Simulation summary

GAM gives As_{N} (next to 1 Ge and 3 Si) in SnGe₂Si₃N₈ (R3̄m) (1 in every 16 substituted) (remark: doubtful: it includes the strain energy of another functional's geometry) a substitution energy of 3.54 eV.